According to r2SCAN+rVV10, Ag1 Br3 Sn1 (P2_1/m) has a Sn–Br nearest-neighbor distance of 2.75 Å and an Ag–Br nearest-neighbor distance of 2.81 Å. According to r²SCAN, Ca2Ir3PtSi4 (P-4m2) has an Ir–Si nearest-neighbor distance of 2.40 Å, a Pt–Si nearest-neighbor distance of 2.45 Å and a Ca–Ir nearest-neighbor distance of 3.12 Å. At the r²SCAN level, Rh2SbTe (P-6m2) shows a Rh–Sb nearest-neighbor distance of 2.70 Å and a Rh–Te nearest-neighbor distance of 2.72 Å. At the r2SCAN+U level, Ca3 Cu2 Ni1 O16 P4 (P2_1) shows a P–O nearest-neighbor distance of 1.51 Å, a Cu–O nearest-neighbor distance of 1.90 Å, a Ni–O nearest-neighbor distance of 2.00 Å and a Ca–O nearest-neighbor distance of 2.29 Å. At the r2SCAN+U level, cobalt orthoarsenate (I-4) shows an As–O nearest-neighbor distance of 1.67 Å and a Co–O nearest-neighbor distance of 2.03 Å. At the r2SCAN+rVV10 level, Sb1 Tm3 (P4_2/n) shows a Tm–Sb nearest-neighbor distance of 3.08 Å. At the r²SCAN level, Er1 Na1 P2 S6 (P-1) shows a P–S nearest-neighbor distance of 2.01 Å, an Er–S nearest-neighbor distance of 2.75 Å and a Na–S nearest-neighbor distance of 2.86 Å. According to r²SCAN, Gd4ZrO4Se4 (C2/m) has a Zr–O nearest-neighbor distance of 2.05 Å, a Gd–O nearest-neighbor distance of 2.25 Å, a Zr–Se nearest-neighbor distance of 2.72 Å and a Gd–Se nearest-neighbor distance of 3.04 Å. According to r²SCAN, Dy1 Rh1 Zn1 (Pnma) has a Rh–Zn nearest-neighbor distance of 2.61 Å and a Dy–Rh nearest-neighbor distance of 2.88 Å. At the r²SCAN level, Ga3 Pd1 Pt2 Sc3 (P-62m) shows a Pd–Ga nearest-neighbor distance of 2.60 Å, a Pt–Ga nearest-neighbor distance of 2.67 Å and a Sc–Pt nearest-neighbor distance of 2.79 Å. At the r²SCAN level, Al4 La1 Nd3 O12 (R32) shows an Al–O nearest-neighbor distance of 1.90 Å, a Nd–O nearest-neighbor distance of 2.42 Å and a La–O nearest-neighbor distance of 2.46 Å. According to r²SCAN, Ir1 Sr3 Zn3 (C2/m) has an Ir–Zn nearest-neighbor distance of 2.49 Å, a first-neighbor distance r(Zn–Zn) of 2.65 Å and a Sr–Zn nearest-neighbor distance of 3.13 Å. According to r²SCAN, Ga1 Si1 Zr2 (Amm2) has a Ga–Si nearest-neighbor distance of 2.50 Å, a Zr–Ga nearest-neighbor distance of 2.78 Å and a Zr–Si nearest-neighbor distance of 2.78 Å. According to r²SCAN, LiGdSeS (R3m) has a Gd–S nearest-neighbor distance of 2.76 Å and a Li–Se nearest-neighbor distance of 2.79 Å. At the r²SCAN level, GaO (P41212) shows a Ga–O nearest-neighbor distance of 1.86 Å. At the r2SCAN+U level, Ac3 Cu1 Mn2 O9 (P-3m1) shows a Mn–O nearest-neighbor distance of 1.89 Å, a Cu–O nearest-neighbor distance of 2.05 Å and an Ac–O nearest-neighbor distance of 2.77 Å. According to r2SCAN+rVV10, Fr2 H5 Rb3 (C2/m) has a Rb–H nearest-neighbor distance of 2.73 Å and a Fr–H nearest-neighbor distance of 3.20 Å. At the r²SCAN level, cementite-type triiron boride shows a Fe–B nearest-neighbor distance of 2.10 Å. At the r²SCAN level, SrLaIn (P63/mmc) shows a La–In nearest-neighbor distance of 3.29 Å and a first-neighbor distance r(Sr–Sr) of 3.70 Å. According to r²SCAN, Au9 Pt3 Sr1 (C2/m) has a Pt–Au nearest-neighbor distance of 2.71 Å, a first-neighbor distance r(Au–Au) of 2.72 Å and a Sr–Au nearest-neighbor distance of 3.18 Å. At the r2SCAN+rVV10 level, dibismuth tritelluride (C2/m) shows a Bi–Te nearest-neighbor distance of 2.92 Å. At the r²SCAN level, Cu1 Ga2 Ni5 (Pbam) shows a Ni–Ga nearest-neighbor distance of 2.47 Å, a Ni–Cu nearest-neighbor distance of 2.49 Å and a first-neighbor distance r(Ni–Ni) of 2.50 Å. At the r²SCAN level, Mo1 W5 (C2/m) shows a W–Mo nearest-neighbor distance of 2.74 Å and a first-neighbor distance r(W–W) of 2.74 Å. According to r²SCAN, Tl4UO5 (I4/m) has a U–O nearest-neighbor distance of 2.05 Å and a Tl–O nearest-neighbor distance of 2.50 Å.